Calculated properties

[r²SCAN molecular dynamics] H/Si(100)-(2×1) (two H per dimer, one on each atom), one impact of a neutral 25 eV Ar atom, incident along the normal, aimed at a point 0.1 Å from the middle of the widest gap between the top atoms, on a line that passes 1.91 Å from Si 1.2 Å below the top and 0.15 Å from Si 2.5 Å below the top, slab at 0 K, at the moment of the greatest force on the projectile (remark: one trajectory, not a mean): force felt by the impacting particle = 26.6 eV/Å, projectile–nearest Si distance = 1.60 Å, kinetic energy of the projectile = 6.29 eV
[r²SCAN molecular dynamics] adsorbate-free W(100), one impact of a neutral 15 eV He atom, incident along the normal, on a line that passes 1.45 Å from W at the top and 1.70 Å from W at the top, slab at 0 K, at the moment of the greatest force on the projectile (remark: one trajectory, not a mean): force felt by the impacting particle = 36.8 eV/Å, projectile–nearest W distance = 1.20 Å, projectile depth d below the host's uppermost atom (d < 0 above it) = 0.53 Å, kinetic energy of the projectile = 1.25 eV
[r²SCAN molecular dynamics] adsorbate-free Pt(111), one impact of a neutral 14.3 eV Xe atom, angle to normal: 45°, impact parameters: 0.89 Å and 1.11 Å (two top-layer Pt atoms), slab temperature: 0 K, time: at max. force on projectile (remark: one trajectory, not a mean): force felt by the impacting particle = 28.3 eV/Å, projectile–nearest Pt distance = 1.95 Å, projectile depth d below the host's uppermost atom (d < 0 above it) = -1.78 Å, kinetic energy of the projectile = 4.95 eV